We ran r²SCAN on the (130) surface of BaNiSn2 in Cmcm (no spin) and found that its E_surf is 0.7 J/m^2.

When marcasite-type iron diselenide (1 1 0) (treated as non-magnetic) is calculated with r²SCAN+rVV10 (remark: may be polar), the E_surf is 1.4 J/m^2.